{"compound": "gaseous SnF4(AsH3)⁺", "system": "doublet, in loosely held pieces, cation of: (arsine)tetrafluorotin", "method": "ωB97X-D3(BJ)", "shortest d(Sn–F) [Å]": 1.865, "Sn–As distance [Å]": 4.410}